Q: What does DFT (r2SCAN) give for RhAgK2H6 [P-3m1, No. 164] (remark: doubtful)?
A: The direction-averaged hole mass m_h (harmonic mean) is 1.235 m_0.

Task: estimate the DFT-PBEsol result for MgNaAgSnS4 [I-4] (remark: doubtful).
Answer: direction-averaged hole mass m_h (harmonic mean) 0.754 m_0

Task: estimate the DFT (r2SCAN) result for AlBa3O4F [I4/mcm, No. 140].
Answer: direction-averaged hole mass m_h (harmonic mean) 1.909 m_0

Q: What does DFT-PBEsol give for Ba4PBiO [I4mm, No. 107]?
A: The direction-averaged hole mass m_h (harmonic mean) is 0.223 m_0, the G_H is 17.55 GPa, the Hill Young's modulus E_H is 45.50 GPa, the elastic stiffness constant C11 is 59.83 GPa and the elastic stiffness constant C12 is 30.53 GPa.